Calculations on the insertion of C(OH)2 into the H3C–SiH3 bond with CCSD(T) at the basis limit yield an insertion barrier ΔE‡ of 111.24 kJ/mol, an energy of reaction of -136.10 kJ/mol and a S–T splitting of the inserting fragment of 247.42 kJ/mol. With MP2 (Psi4), we obtain for the insertion of BCl into H3Si-SiH2Cl an insertion barrier ΔE‡ of 13.40 kJ/mol, an energy of reaction of -234.48 kJ/mol and a S–T splitting of the inserting fragment of 217.95 kJ/mol. Calculations on the insertion of SiH2 into the H3C–SiH2CH3 bond with CCSD(T) at the basis limit yield an insertion barrier ΔE‡ of 43.78 kJ/mol and an energy of reaction of -215.76 kJ/mol. Calculations on the insertion of Al(SiH3) into the H3CH2Si–OH bond with CCSD(T) at the basis limit yield an insertion barrier ΔE‡ of 9.76 kJ/mol and an energy of reaction of -160.57 kJ/mol. Calculations on the insertion of SnCl2 into the H3Si–SiH3 bond with CCSD(T) at the basis limit yield an insertion barrier ΔE‡ of 150.75 kJ/mol, an energy of reaction of -26.81 kJ/mol and a S–T splitting of the inserting fragment of 276.66 kJ/mol. Calculations on the insertion of SiHCl into the HOH2Si–NH2 bond with CCSD(T) (PySCF, basis: def2-TZVPD) yield an insertion barrier ΔE‡ of -24.74 kJ/mol. With CCSD(T) at the basis limit, we obtain for the insertion of AlCl into Cl2HSi-OH an insertion barrier ΔE‡ of 59.16 kJ/mol and an energy of reaction of -86.61 kJ/mol. Calculations on the insertion of Al(OH) into the H3C–SiH3 bond with ωB97M-V (PySCF, def2-TZVPD, basis: cc-pV(T+d)Z) yield an insertion barrier ΔE‡ of 184.29 kJ/mol. With CCSD(T) at the basis limit, we obtain for the insertion of Ge(CH3)2 into the H3C–SiH3 bond an insertion barrier ΔE‡ of 77.93 kJ/mol and an energy of reaction of -143.81 kJ/mol. Calculations on the insertion of AlH into the H3CH2Si–OH bond with CCSD(T) (Psi4, jul-cc-pV(D+d)Z) yield an insertion barrier ΔE‡ of 23.20 kJ/mol. With CCSD(T) at the basis limit, we obtain for the insertion of Al(PH2) into H3C-SiH3 an insertion barrier ΔE‡ of 131.83 kJ/mol, an energy of reaction of -106.33 kJ/mol and a S–T splitting of the inserting fragment of 181.13 kJ/mol. Calculations on the insertion of AlH into H3Si-SiH2OH with CCSD(T) at the basis limit yield an insertion barrier ΔE‡ of 46.48 kJ/mol and an energy of reaction of -110.50 kJ/mol. Calculations on the insertion of BF into the H3Ge–OSiH3 bond with r2SCAN (PySCF) yield an insertion barrier ΔE‡ of 3.63 kJ/mol. Calculations on the insertion of SiH(OH) into the H3C–SiH3 bond with CCSD(T) at the basis limit yield an insertion barrier ΔE‡ of 89.51 kJ/mol, an energy of reaction of -175.28 kJ/mol and a S–T splitting of the inserting fragment of 169.08 kJ/mol. With r2SCAN (PySCF, basis: jun-cc-pV(Q+d)Z), we obtain for the insertion of BF into the H3Ge–OH bond an insertion barrier ΔE‡ of -3.60 kJ/mol. Calculations on the insertion of GaCl into the H3C–SiH3 bond with CCSD(T) at the basis limit yield an insertion barrier ΔE‡ of 218.02 kJ/mol, an energy of reaction of 0.92 kJ/mol and a S–T splitting of the inserting fragment of 354.45 kJ/mol. With MP2 (Psi4, basis: jun-cc-pV(Q+d)Z), we obtain for the insertion of SiH(SiH3) into the H3Si–SeH bond an insertion barrier ΔE‡ of -65.04 kJ/mol. With CCSD(T) at the basis limit, we obtain for the insertion of BF into the H3SiH2Si–NH2 bond an insertion barrier ΔE‡ of 15.71 kJ/mol and an energy of reaction of -263.83 kJ/mol. With CCSD(T) at the basis limit, we obtain for the insertion of AlH into the H3Si–GeH3 bond an insertion barrier ΔE‡ of 49.59 kJ/mol and an energy of reaction of -125.62 kJ/mol. With CCSD(T) at the basis limit, we obtain for the insertion of N(NH2) into the H3Si–SiH2CH3 bond an insertion barrier ΔE‡ of 9.48 kJ/mol and an energy of reaction of -303.20 kJ/mol. With ωB97M-V (Psi4), we obtain for the insertion of SiH(CH3) into H3C-SnH3 an insertion barrier ΔE‡ of 23.18 kJ/mol. Calculations on the insertion of BF into the H3CH2Si–NH2 bond with ωB97M-V (PySCF, def2-TZVPD) yield an insertion barrier ΔE‡ of 18.77 kJ/mol. With CCSD(T) at the basis limit, we obtain for the insertion of SiH2 into the H3Si–GeH3 bond an insertion barrier ΔE‡ of 9.29 kJ/mol and an energy of reaction of -229.73 kJ/mol. Calculations on the insertion of Al(SiH3) into H3Si-OH with MP2 (Psi4) yield an insertion barrier ΔE‡ of -0.48 kJ/mol. With CCSD(T) (PySCF, basis: cc-pV(T+d)Z), we obtain for the insertion of GeH2 into H3Si-SiH3 an insertion barrier ΔE‡ of 19.55 kJ/mol. With CCSD(T) at the basis limit, we obtain for the insertion of SiH2 into the H3Si–SiH2Cl bond an insertion barrier ΔE‡ of -10.01 kJ/mol, an energy of reaction of -229.13 kJ/mol and a S–T splitting of the inserting fragment of 92.14 kJ/mol. With CCSD(T) at the basis limit, we obtain for the insertion of GaH into the H3Si–OCH3 bond an insertion barrier ΔE‡ of 49.60 kJ/mol and an energy of reaction of -54.90 kJ/mol. With CCSD(T) at the basis limit, we obtain for the insertion of AlCl into the H3C–SiH3 bond an insertion barrier ΔE‡ of 178.34 kJ/mol, an energy of reaction of -68.95 kJ/mol and a S–T splitting of the inserting fragment of 290.86 kJ/mol. Calculations on the insertion of Al(SiH3) into the H3Si–SiH2CH3 bond with CCSD(T) at the basis limit yield an insertion barrier ΔE‡ of 26.31 kJ/mol and an energy of reaction of -122.40 kJ/mol. Calculations on the insertion of B(OH) into the H3Ge–OH bond with CCSD(T) at the basis limit yield an insertion barrier ΔE‡ of 22.38 kJ/mol and an energy of reaction of -321.09 kJ/mol. Calculations on the insertion of InBr into the H3Si–SiH3 bond with CCSD(T) at the basis limit yield an insertion barrier ΔE‡ of 200.20 kJ/mol, an energy of reaction of 17.52 kJ/mol and a S–T splitting of the inserting fragment of 317.44 kJ/mol. With CCSD(T) at the basis limit, we obtain for the insertion of SiHCl into the H3Si–SnH3 bond an insertion barrier ΔE‡ of 8.43 kJ/mol, an energy of reaction of -188.34 kJ/mol and a S–T splitting of the inserting fragment of 148.18 kJ/mol.